First-principles data

According to r2SCAN+rVV10 shifted to the HSE06 gap, K2Cd(SeCN)4·2H2O [C2/c] has an absorption threshold for vertical transitions at α = 1 μm⁻¹ of 4.33 eV, a theoretical absorption onset energy minus bandgap of 0.32 eV, an absorption threshold for vertical transitions at α = 10 μm⁻¹ of 4.49 eV, a coefficient of direct absorption for 589 nm light of 0.00 per μm and an ideal solar cell efficiency η (thickness L = 0.5 μm, direct absorption) of 0.0 %.
At the r2SCAN shifted to the HSE06 gap level, Sr2Ca(AsO4)2 [R-3m] shows an absorption threshold for vertical transitions at α = 1 μm⁻¹ of 6.48 eV, a theoretical absorption onset energy minus bandgap of 0.33 eV, an absorption threshold for vertical transitions at α = 10 μm⁻¹ of 7.03 eV, a coefficient of direct absorption for 589 nm light of 0.00 per μm and an ideal solar cell efficiency η (thickness L = 0.5 μm, direct absorption) of 0.0 %.
At the r2SCAN shifted to the HSE06 gap level, Na4SiS4 [P-421c] shows an absorption threshold for vertical transitions at α = 1 μm⁻¹ of 4.55 eV, a theoretical absorption onset energy minus bandgap of 0.63 eV, an absorption threshold for vertical transitions at α = 10 μm⁻¹ of 4.96 eV, a coefficient of direct absorption for 589 nm light of 0.00 per μm and an ideal solar cell efficiency η (thickness L = 0.5 μm, direct absorption) of 0.0 %.
At the r2SCAN shifted to the HSE06 gap level, ordered Na1.5Li0.5CeO3 [C2/m] shows an absorption threshold for vertical transitions at α = 1 μm⁻¹ of 4.59 eV, a theoretical absorption onset energy minus bandgap of 0.27 eV, an absorption threshold for vertical transitions at α = 10 μm⁻¹ of 4.76 eV, a coefficient of direct absorption for 589 nm light of 0.00 per μm and an ideal solar cell efficiency η (thickness L = 0.5 μm, direct absorption) of 0.0 %.
According to r2SCAN shifted to the HSE06 gap, LiZnGaF6 [P4_2nm] has an absorption threshold for vertical transitions at α = 1 μm⁻¹ of 8.11 eV, a theoretical absorption onset energy minus bandgap of 0.64 eV, an absorption threshold for vertical transitions at α = 10 μm⁻¹ of 8.87 eV, a coefficient of direct absorption for 589 nm light of 0.00 per μm and an ideal solar cell efficiency η (thickness L = 0.5 μm, direct absorption) of 0.0 %.
According to r2SCAN shifted to the HSE06 gap, CsK2CdH5 [I4/mcm] has an absorption threshold for vertical transitions at α = 1 μm⁻¹ of 3.98 eV, a theoretical absorption onset energy minus bandgap of 0.13 eV, an absorption threshold for vertical transitions at α = 10 μm⁻¹ of 5.00 eV, a coefficient of direct absorption for 589 nm light of 0.00 per μm and an ideal solar cell efficiency η (thickness L = 0.5 μm, direct absorption) of 0.0 %.
At the r2SCAN+U+rVV10 shifted to the HSE06 gap level, CoFeCl4 [P-42c] shows an absorption threshold for vertical transitions at α = 1 μm⁻¹ of 3.93 eV, a theoretical absorption onset energy minus bandgap of 0.54 eV, an absorption threshold for vertical transitions at α = 10 μm⁻¹ of 4.90 eV, a coefficient of direct absorption for 589 nm light of 0.00 per μm and an ideal solar cell efficiency η (thickness L = 0.5 μm, direct absorption) of 0.1 %.
At the r2SCAN+U shifted to the HSE06 gap level, Mn2NbO3(PO4) [Cm] shows an absorption threshold for vertical transitions at α = 1 μm⁻¹ of 4.13 eV, a theoretical absorption onset energy minus bandgap of 0.11 eV, an absorption threshold for vertical transitions at α = 10 μm⁻¹ of 4.17 eV, a coefficient of direct absorption for 589 nm light of 0.00 per μm and an ideal solar cell efficiency η (thickness L = 0.5 μm, direct absorption) of 0.0 %.
According to r2SCAN shifted to the HSE06 gap, NaBa4F10 [C2/m] has an absorption threshold for vertical transitions at α = 1 μm⁻¹ of 3.75 eV, a theoretical absorption onset energy minus bandgap of 0.27 eV, an absorption threshold for vertical transitions at α = 10 μm⁻¹ of 5.19 eV, a coefficient of direct absorption for 589 nm light of 0.00 per μm and an ideal solar cell efficiency η (thickness L = 0.5 μm, direct absorption) of 0.5 %.
At the r2SCAN+rVV10 shifted to the HSE06 gap level, ordered NaGa0.5Al0.5Se2 [I-4] shows an absorption threshold for vertical transitions at α = 1 μm⁻¹ of 3.37 eV, a theoretical absorption onset energy minus bandgap of 0.14 eV, an absorption threshold for vertical transitions at α = 10 μm⁻¹ of 4.20 eV, a coefficient of direct absorption for 589 nm light of 0.00 per μm and an ideal solar cell efficiency η (thickness L = 0.5 μm, direct absorption) of 1.8 %.
At the r2SCAN+rVV10 shifted to the HSE06 gap level, C6H16Ag2Cl4N2 [P2_1/c] shows an absorption threshold for vertical transitions at α = 1 μm⁻¹ of 4.61 eV, a theoretical absorption onset energy minus bandgap of 0.14 eV, an absorption threshold for vertical transitions at α = 10 μm⁻¹ of 4.96 eV, a coefficient of direct absorption for 589 nm light of 0.00 per μm and an ideal solar cell efficiency η (thickness L = 0.5 μm, direct absorption) of 0.0 %.
According to r2SCAN shifted to the HSE06 gap, K2UO3S [Immm] has an absorption threshold for vertical transitions at α = 1 μm⁻¹ of 3.12 eV, a theoretical absorption onset energy minus bandgap of 0.00 eV, an absorption threshold for vertical transitions at α = 10 μm⁻¹ of 3.25 eV, a coefficient of direct absorption for 589 nm light of 0.00 per μm and an ideal solar cell efficiency η (thickness L = 0.5 μm, direct absorption) of 3.3 %.
According to r2SCAN+rVV10 shifted to the HSE06 gap, KBiMgBr6 [P312] has an absorption threshold for vertical transitions at α = 1 μm⁻¹ of 4.31 eV, a theoretical absorption onset energy minus bandgap of 0.02 eV, an absorption threshold for vertical transitions at α = 10 μm⁻¹ of 4.41 eV, a coefficient of direct absorption for 589 nm light of 0.00 per μm and an ideal solar cell efficiency η (thickness L = 0.5 μm, direct absorption) of 0.0 %.
At the r2SCAN+U shifted to the HSE06 gap level, Mg3FeO4 [C2/m] shows an absorption threshold for vertical transitions at α = 1 μm⁻¹ of 4.66 eV, a theoretical absorption onset energy minus bandgap of 1.14 eV, an absorption threshold for vertical transitions at α = 10 μm⁻¹ of 5.75 eV, a coefficient of direct absorption for 589 nm light of 0.00 per μm and an ideal solar cell efficiency η (thickness L = 0.5 μm, direct absorption) of 0.0 %.
According to r2SCAN+rVV10 shifted to the HSE06 gap, C16H12K2O6 [P2_1/c] has an absorption threshold for vertical transitions at α = 1 μm⁻¹ of 4.71 eV, a theoretical absorption onset energy minus bandgap of 0.00 eV, an absorption threshold for vertical transitions at α = 10 μm⁻¹ of 4.72 eV, a coefficient of direct absorption for 589 nm light of 0.00 per μm and an ideal solar cell efficiency η (thickness L = 0.5 μm, direct absorption) of 0.0 %.
According to r2SCAN+rVV10 shifted to the HSE06 gap, CsHgAsCl6 [P312] has an absorption threshold for vertical transitions at α = 1 μm⁻¹ of 4.08 eV, a theoretical absorption onset energy minus bandgap of 0.27 eV, an absorption threshold for vertical transitions at α = 10 μm⁻¹ of 4.67 eV, a coefficient of direct absorption for 589 nm light of 0.00 per μm and an ideal solar cell efficiency η (thickness L = 0.5 μm, direct absorption) of 0.0 %.
At the r2SCAN+rVV10 shifted to the HSE06 gap level, C14H16O4Se [C2/c] shows an absorption threshold for vertical transitions at α = 1 μm⁻¹ of 4.82 eV, a theoretical absorption onset energy minus bandgap of 0.06 eV, an absorption threshold for vertical transitions at α = 10 μm⁻¹ of 4.87 eV, a coefficient of direct absorption for 589 nm light of 0.00 per μm and an ideal solar cell efficiency η (thickness L = 0.5 μm, direct absorption) of 0.0 %.
At the r2SCAN+rVV10 shifted to the HSE06 gap level, C18H22I2N2O7 [C2] shows an absorption threshold for vertical transitions at α = 1 μm⁻¹ of 4.75 eV, a theoretical absorption onset energy minus bandgap of 0.08 eV, an absorption threshold for vertical transitions at α = 10 μm⁻¹ of 4.76 eV, a coefficient of direct absorption for 589 nm light of 0.00 per μm and an ideal solar cell efficiency η (thickness L = 0.5 μm, direct absorption) of 0.0 %.
According to r2SCAN+rVV10 shifted to the HSE06 gap, C10H16N4O5 [C2/c] has an absorption threshold for vertical transitions at α = 1 μm⁻¹ of 5.05 eV, a theoretical absorption onset energy minus bandgap of 0.13 eV, an absorption threshold for vertical transitions at α = 10 μm⁻¹ of 5.85 eV, a coefficient of direct absorption for 589 nm light of 0.00 per μm and an ideal solar cell efficiency η (thickness L = 0.5 μm, direct absorption) of 0.0 %.
At the r2SCAN shifted to the HSE06 gap level, LiInSi2O6 [C2/c] shows an absorption threshold for vertical transitions at α = 1 μm⁻¹ of 5.93 eV, a theoretical absorption onset energy minus bandgap of 0.24 eV, an absorption threshold for vertical transitions at α = 10 μm⁻¹ of 7.09 eV, a coefficient of direct absorption for 589 nm light of 0.00 per μm and an ideal solar cell efficiency η (thickness L = 0.5 μm, direct absorption) of 0.0 %.
At the r2SCAN+rVV10 shifted to the HSE06 gap level, Pb2(CN2)Br2 [C2/m] shows an absorption threshold for vertical transitions at α = 1 μm⁻¹ of 3.76 eV, a theoretical absorption onset energy minus bandgap of 0.62 eV, an absorption threshold for vertical transitions at α = 10 μm⁻¹ of 4.04 eV, a coefficient of direct absorption for 589 nm light of 0.00 per μm and an ideal solar cell efficiency η (thickness L = 0.5 μm, direct absorption) of 1.0 %.
At the r2SCAN shifted to the HSE06 gap level, KGd(CO3)2 [C2/c] shows an absorption threshold for vertical transitions at α = 1 μm⁻¹ of 6.23 eV, a theoretical absorption onset energy minus bandgap of 0.09 eV, an absorption threshold for vertical transitions at α = 10 μm⁻¹ of 7.45 eV, a coefficient of direct absorption for 589 nm light of 0.00 per μm and an ideal solar cell efficiency η (thickness L = 0.5 μm, direct absorption) of 0.0 %.
At the r2SCAN+U shifted to the HSE06 gap level, Tl2FeF5 [P4/mmm] shows an absorption threshold for vertical transitions at α = 1 μm⁻¹ of 4.38 eV, a theoretical absorption onset energy minus bandgap of 0.26 eV, an absorption threshold for vertical transitions at α = 10 μm⁻¹ of 4.70 eV, a coefficient of direct absorption for 589 nm light of 0.00 per μm and an ideal solar cell efficiency η (thickness L = 0.5 μm, direct absorption) of 0.0 %.
According to r2SCAN+rVV10 shifted to the HSE06 gap, RbTaOBr4 [C2] has an absorption threshold for vertical transitions at α = 1 μm⁻¹ of 3.39 eV, a theoretical absorption onset energy minus bandgap of 0.10 eV, an absorption threshold for vertical transitions at α = 10 μm⁻¹ of 3.55 eV, a coefficient of direct absorption for 589 nm light of 0.00 per μm and an ideal solar cell efficiency η (thickness L = 0.5 μm, direct absorption) of 1.8 %.